Sc$_{5}$GeTe$_{4}$ (I4/m) by PET-MAD-S 1.6 (machine-learned potential) => B$_{0}$ 63 GPa
Ir$_{3}$PtNi$_{2}$ (P3m1) by SevenNet-l3i5 (machine-learned potential) => B$_{0}$ 262 GPa
La$_{2}$Au$_{6}$Al (P$\bar{3}$m1) by PET-MAD-S 1.6 (machine-learned potential) => B$_{0}$ 93 GPa
Cd$_{3}$PbTe$_{4}$ (Pm$\bar{3}$m) by DFT (r2SCAN) => B$_{0}$ 50 GPa